Simulation summary

gas-phase reaction WCl3(OH)3 → WCl3(OH)2 + OH; ωB97M(2)//PBE0-D3(BJ) (remark: not checked against measurements); bond dissociation energy at 298 K (as an enthalpy) 299.0 kJ/mol
intermediate in the oxidative addition reaction Ru(CH<sub>2</sub>CHCH<sub>2</sub>)<sub>2</sub> + H<sub>2</sub> → RuH<sub>2</sub>(CH<sub>2</sub>CHCH<sub>2</sub>)<sub>2</sub> in the gas phase, spin multiplicity 1, containing both the breaking and the forming bonds; ωB97X-D3(BJ); H–H distance (breaking bond) 0.88 angstrom; breaking H–H bond order from Mayer analysis 0.60; Ru-H distance, shorter of the reaction's new bonds 1.71 angstrom; Mayer bond order (MBO) of the shorter Ru–H bond made in the reaction 0.34; Ru-H distance, longer of the reaction's new bonds 1.74 angstrom; Ru-H Mayer index, longer of the reaction's new bonds 0.35
entrance-channel complex of Si(OCH<sub>3</sub>)<sub>3</sub>(CH<sub>2</sub>CH<sub>2</sub>CH<sub>3</sub>)(g) + Si(OH)(CH<sub>3</sub>)(OSiH<sub>3</sub>)<sub>2</sub>(g) → Si(CH<sub>3</sub>)(OSiH<sub>3</sub>)<sub>2</sub>(OSi(OCH<sub>3</sub>)<sub>2</sub>(CH<sub>2</sub>CH<sub>2</sub>CH<sub>3</sub>))(g) + CH<sub>3</sub>OH(g), singlet; second reactant: a molecular model of a silanol beside a methyl; surface modeled: a low-k organosilicate; ωB97X-D3(BJ); relative entropy at 298 K and 1 bar (vs. separated reactants) -216.1 J/(mol K); net Hirshfeld charge on the first reactant moiety 0.17 e
one F atom replacing one O atom in amorphous In-Ga-Zn oxide (In:Ga:Zn atomic ratio 5:1:6), O site, original bond lengths 1.90 Å (Ga), 1.97 Å (Zn), 2.11 Å (In), 2.12 Å (Zn); HISS (remark: a learned potential made the glass; not checked against measurements; one site in one model); O vacancy filling energy relative to ½F<sub>2</sub> (q = 0 empty, q = +1 filled, E<sub>F</sub> at the CBM, negative if exothermic) -4.94 eV; O vacancy filling energy relative to ½F<sub>2</sub> (q = +2 empty, q = +1 filled, E<sub>F</sub> at the CBM, negative if exothermic) -4.88 eV
gas-phase dissociative ionization e⁻ + MoCl2(PMe3)2 → MoCl2(PMe3) + PMe3⁺ + 2 e⁻; ωB97M-V//ωB97X-D3(BJ) (remark: not checked against measurements; a ground state's spin is unsure); 0 K thermochemical limit for the reaction 9.28 eV
shorted capacitor of wurtzite Al0.67Sc0.33N (0001) on Pt(111) and under Ti-ended TiN(111), 8 cation planes thick, ordered alloy with zigzag chains of the rarer cation, fcc Pt and rock-salt TiN strained to fit the film, abrupt single-domain model, polarized away from the top interface; TASK on r²SCAN+rVV10 geometries (remark: not checked against measurements; the top electrode is strained by up to 5.6%); through-thickness electric field in the film (positive along P, negative against it) 10.2 MV/cm
O<sub>2</sub> as a molecular interstitial in an amorphous oxide with cation composition In:Zn = 2:1, at a site beside a void where it rests at charge 0 as a triplet O2 molecule, with O bonded to Zn at 2.33 Å, and O bonded to Zn at 2.35 Å; HSE06 (relaxed in HSE06) (remark: a learned potential made the glass; not checked against measurements, and a related check on crystals missed; one site in one model; includes a lasting rearrangement of the glass); (0/-2) transition level below the conduction band 0.72 eV; (0/-1) acceptor level below the conduction band 0.84 eV; (-1/-2) double acceptor level below the conduction band 0.60 eV
wurtzite cadmium(II) selenide [P6<sub>3</sub>mc], point defect Ti<sub>Cd</sub>, using elemental reference phases for the atomic chemical potentials; rev-vdW-DF2 with HSE06 band edges (remark: not checked against measurements); formation energy (E<sub>F</sub> = E<sub>g</sub>/2) -0.93 eV; q minimizing the formation energy E<sub>f</sub>(q) at E<sub>F</sub> = E<sub>g</sub>/2 above the VBM 2 e